Within optB88-vdW, a V_La^0 center in LaPtSb in P63mc, #186 (24-atom supercell, elemental reference states) (remark: doubtful: it includes the strain energy of another functional's geometry) is found to have an E_f of 4.2 eV. A neutral Ti-on-Nb antisite (next to 2 Cu, 8 Nb and 4 Ti) in TiNb2Cu in P4mm (32-atom cell, from the pure elements) was studied in GGA-PBEsol, where its E_f equals 0.1 eV. A V_Ba^0 center in BaPd2Ga in Pmmn, #59 (32-atom supercell, elemental reference states) was studied in PET-OMat-S (machine-learned potential), where its E_f equals 2.7 eV. Within r²SCAN+SOC, an Al_i^0 center in Ga3Al3N5P in Cm, #8 (36-atom supercell, elemental reference states) is found to have an E_f of 4.6 eV.